BPSe₄ in I4̄; r²SCAN; average QTAIM charge of B 0.80 e; average QTAIM charge of P 0.45 e; average QTAIM charge of Se -0.31 e
LaO(O₂) in Cmcm; r²SCAN; average QTAIM charge of La 2.16 e; average QTAIM charge of O -0.72 e
NbPt₁₄Zn in P4/mmm; r²SCAN; average QTAIM charge of Nb 1.75 e; average QTAIM charge of Pt -0.18 e; average QTAIM charge of Zn 0.83 e
Ba8IrAu2 in C2/m; r2SCAN+rVV10; average QTAIM charge of Ba 0.64 e; average QTAIM charge of Ir -2.05 e; average QTAIM charge of Au -1.54 e
SrMgZn₁₀ in Pmmm; r²SCAN; average QTAIM charge of Sr 1.30 e; average QTAIM charge of Mg 1.55 e; average QTAIM charge of Zn -0.29 e
Zr₂TiPd₄As₄ in Pm; r²SCAN; average QTAIM charge of Zr 1.66 e; average QTAIM charge of Ti 1.51 e; average QTAIM charge of Pd -0.44 e; average QTAIM charge of As -0.77 e
ScMgGe2 in P4/mmm; r²SCAN; average QTAIM charge of Sc 1.44 e; average QTAIM charge of Mg 1.53 e; average QTAIM charge of Ge -1.48 e
La2AgZn4Ga3 in P-4m2; r²SCAN; average QTAIM charge of La 1.50 e; average QTAIM charge of Ag -0.57 e; average QTAIM charge of Zn -0.24 e; average QTAIM charge of Ga -0.49 e
C14H16O in P-1; r2SCAN+rVV10; average QTAIM charge of C 0.06 e; average QTAIM charge of H 0.02 e; average QTAIM charge of O -1.20 e
Fr₂AgScF₆ in Fm3̄m; r²SCAN; average QTAIM charge of Fr 0.94 e; average QTAIM charge of Ag 0.80 e; average QTAIM charge of Sc 2.22 e; average QTAIM charge of F -0.82 e
Sr₄CdZn in P4/mmm; r²SCAN; average QTAIM charge of Sr 0.98 e; average QTAIM charge of Cd -1.96 e; average QTAIM charge of Zn -1.96 e
K₂Pt(SeO₃)₂ in C2/m; r2SCAN+rVV10; average QTAIM charge of K 0.87 e; average QTAIM charge of Pt 0.90 e; average QTAIM charge of Se 2.00 e; average QTAIM charge of O -1.11 e
TmPd₂Ge in Pnma; r²SCAN; average QTAIM charge of Tm 1.70 e; average QTAIM charge of Pd -0.78 e; average QTAIM charge of Ge -0.15 e
NaTlUS₃ in P2₁/m; r2SCAN+rVV10; average QTAIM charge of Na 0.87 e; average QTAIM charge of Tl 0.56 e; average QTAIM charge of U 2.09 e; average QTAIM charge of S -1.17 e
ZrNbCu₂Sn₄ in P4mm; r²SCAN; average QTAIM charge of Zr 1.35 e; average QTAIM charge of Nb 0.82 e; average QTAIM charge of Cu -0.29 e; average QTAIM charge of Sn -0.40 e
YZrSe₃ in C2; r2SCAN+rVV10; average QTAIM charge of Y 1.87 e; average QTAIM charge of Zr 1.89 e; average QTAIM charge of Se -1.25 e